First-principles data

ωB97M-V/SMD//B3LYP-D4 with no outer waters run on aqueous [WCl(OH)4(H2O)]⁻, octahedral, triplet finished: IAO-derived charge on the tungsten atom = 1.63 e, IAO charge on the Cl ligand = -0.66 e, mean IAO partial charge on the OH ligands = -0.53 e, OH2 ligand group charge from intrinsic atomic orbital analysis = 0.14 e, q_IAO(most positive H) = 0.431 e, W spin population = 1.85